Crystal & Case & Functional & Remark & Quadrupole coupling C_Q of ¹⁷O [MHz] & Field-gradient asymmetry η \\
\hline
non-crystalline InGaZnO$_{4}$ formed by cooling at 3 kelvin per picosecond & O atom (bonded to 2 In, 1 Ga and 1 Zn; 3.90 Å from the defect) at an O vacancy (charge 0; the missing O was bonded to 2 Ga and 1 Zn; nearest metals Ga at 1.4 Å, Zn at 1.4 Å, Ga at 2.1 Å, Zn at 3.5 Å and Zn at 3.6 Å) & r2SCAN & such values missed their lab check; a learned potential made the glass & -2.49 & 0.68 \\